Simulation summary

- AsIn5N2P2 (space group R3m), +2.4% equibiaxial strain in (0001): DFT-PBEsol volume per atom 22.3 Å3/atom
- AsB3PSb (space group Imm2), under 6 GPa: DFT-PBEsol volume per atom 13.6 Å3/atom
- Rh2SSc2Te (space group P-4m2): DFT-PBEsol volume per atom 18.5 Å3/atom
- IrPt2Sn intermetallic (space group P4/mmm): DFT-PBEsol volume per atom 15.8 Å3/atom